crystal & symmetry & case & theory & remark & result & measured \\
\hline
Cu$_{2}$CoNi & I$\bar{4}$m2 & - & revPBE & - & average DOS within approximately ±0.2 eV of the Fermi level 1.214 states/eV per atom; mean Fermi velocity ⟨v$_{F}$⟩ 2.205 10⁵ m/s; spin polarization near the Fermi level -71.92 %; highest spin magnetic moment among all atomic sites 1.586 Bohr magnetons & - \\
Hf$_{2}$ZrTiN$_{4}$ & P2/m & - & DFT (PBEsol) & - & average DOS within approximately ±0.2 eV of the Fermi level 0.364 states/eV per atom & - \\
GaAlPSb & R3m & - & DFT-LDA & doubtful & average DOS within approximately ±0.2 eV of the Fermi level 0.028 states/eV per atom & - \\
LuPtCu$_{4}$ & F$\bar{4}$3m & - & DFT-LDA & - & average DOS within approximately ±0.2 eV of the Fermi level 0.595 states/eV per atom & - \\
Ni$_{2}$PtCuAl$_{2}$ & P$\bar{4}$m2 & - & DFT (PBEsol) & - & average DOS within approximately ±0.2 eV of the Fermi level 0.615 states/eV per atom & - \\
W2Mo & Fmmm & +3% uniaxial strain along [100] & rSCAN & - & average DOS within approximately ±0.2 eV of the Fermi level 0.484 states/eV per atom & - \\
Ag$_{6}$SbBi & P$\bar{6}$m2 & - & DFT-LDA & doubtful & average DOS within approximately ±0.2 eV of the Fermi level 0.222 states/eV per atom & - \\
Ti$_{4}$MoC$_{2}$N$_{3}$ & R3m & - & DFT-LDA & - & average DOS within approximately ±0.2 eV of the Fermi level 0.412 states/eV per atom & - \\
D03 Fe$_{3}$Ga & - & - & AM05 & - & average DOS within approximately ±0.2 eV of the Fermi level 0.798 states/eV per atom; mean Fermi velocity ⟨v$_{F}$⟩ 2.598 10⁵ m/s; spin polarization near the Fermi level -44.01 %; highest spin magnetic moment among all atomic sites 2.379 Bohr magnetons & ordered moment = 1.5 μB (for Fe, 298 K, site A) \\
Ti2CS2 & I4/mmm & - & r2SCAN meta-GGA & - & average DOS within approximately ±0.2 eV of the Fermi level 0.235 states/eV per atom & - \\
Hf3V2N5 & Immm & - & r2SCAN meta-GGA & - & average DOS within approximately ±0.2 eV of the Fermi level 0.337 states/eV per atom & - \\
TaWCN & R3m & - & r2SCAN+rVV10 & - & average DOS within approximately ±0.2 eV of the Fermi level 0.297 states/eV per atom; mean Fermi velocity ⟨v$_{F}$⟩ 7.082 10⁵ m/s & - \\